Q: What does r²SCAN give for beta-VO(PO4)?
A: The high-frequency dielectric constant is 4.15, the lowest optical phonon frequency at Γ is 32 cm-1 and the highest Γ-point phonon frequency including LO–TO splitting is 1184 cm-1.

Task: estimate the r²SCAN result for CsKNb2O6 (R3m).
Answer: high-frequency dielectric constant 4.58, lowest optical phonon frequency at Γ 142 cm-1, highest Γ-point phonon frequency including LO–TO splitting 856 cm-1 and mean wavenumber of the polar vibrational modes 311 cm-1

Task: estimate the HSE06 result for SrBiO2Br (Cmcm).
Answer: high-frequency dielectric constant 3.93, lowest optical phonon frequency at Γ 55 cm-1 and highest Γ-point phonon frequency including LO–TO splitting 597 cm-1

Task: estimate the r²SCAN result for Ra2ZrSe4 (I4/mmm).
Answer: high-frequency dielectric constant 7.43

Task: estimate the r²SCAN result for PbCl2-type BaBrCl.
Answer: high-frequency dielectric constant 3.33

Task: estimate the HSE06 result for Na2HgO2 (I4/mmm).
Answer: high-frequency dielectric constant 3.19, lowest optical phonon frequency at Γ 114 cm-1 and highest Γ-point phonon frequency including LO–TO splitting 724 cm-1

Task: estimate the r²SCAN result for KLi2F3 (P-62m).
Answer: high-frequency dielectric constant 1.75

Task: estimate the r²SCAN result for CsLaS2 (R-3m).
Answer: high-frequency dielectric constant 4.44

Task: estimate the r²SCAN result for RbCu3Br4 (I222).
Answer: high-frequency dielectric constant 3.83

Task: estimate the r²SCAN result for TlCuTe (Pnma).
Answer: high-frequency dielectric constant 13.17, lowest optical phonon frequency at Γ 24 cm-1, highest Γ-point phonon frequency including LO–TO splitting 195 cm-1 and mean wavenumber of the polar vibrational modes 44 cm-1

Q: What does r²SCAN give for Ca4Ge3Si2O14 (P321)?
A: The high-frequency dielectric constant is 3.09, the lowest optical phonon frequency is 51 cm-1, the highest Γ-point phonon frequency including LO–TO splitting is 1058 cm-1 and the Pekar factor 1/ε_∞ − 1/ε_0 is 0.271.

Q: What does HSE06 give for CsClF2 (P63/mmc)?
A: The high-frequency dielectric constant is 1.95, the lowest optical phonon frequency at Γ is -11 cm-1 and the highest Γ-point phonon frequency including LO–TO splitting is 580 cm-1.